Computed values

Calculations on monoclinic Ba2Rh2In [C2/c] with DFT (r2SCAN) yield a mean Bader charge (Ba) of 1.11 e, a mean Bader charge (Rh) of -1.08 e and a mean Bader charge (In) of -0.05 e.

Calculations on cubic Er6Zn23 [Fm-3m] with DFT (r2SCAN) yield a mean Bader charge (Er) of 1.37 e and a mean Bader charge (Zn) of -0.35 e.

Calculations on triclinic CeHf3O8 [P-1] with DFT (r2SCAN) yield a mean Bader charge (Ce) of 2.41 e, a mean Bader charge (Hf) of 2.73 e and a mean Bader charge (O) of -1.33 e.

Calculations on tetragonal Sc4Mg [I4/m] with DFT (r2SCAN) yield a mean Bader charge (Sc) of 0.19 e and a mean Bader charge (Mg) of -0.41 e.

Calculations on tetragonal FrAl(NH2)4 [P4/n] with r²SCAN+rVV10 yield a mean Bader charge (Fr) of 0.85 e, a mean Bader charge (Al) of 2.52 e, a mean Bader charge (N) of -1.57 e and a mean Bader charge (H) of 0.36 e.

With DFT (r2SCAN), we obtain for orthorhombic Sc2GeP [Cmcm] a mean Bader charge (Sc) of 1.60 e, a mean Bader charge (Ge) of -1.36 e and a mean Bader charge (P) of -1.84 e.

Calculations on hexagonal CaYPd6 [P-6m2] with DFT (r2SCAN) yield a mean Bader charge (Ca) of 1.34 e, a mean Bader charge (Y) of 1.74 e and a mean Bader charge (Pd) of -0.51 e.

Calculations on CrTiVSe4 [Cm] with DFT (r2SCAN) yield a mean Bader charge (Cr) of 1.23 e, a mean Bader charge (Ti) of 1.58 e, a mean Bader charge (V) of 1.25 e and a mean Bader charge (Se) of -1.02 e.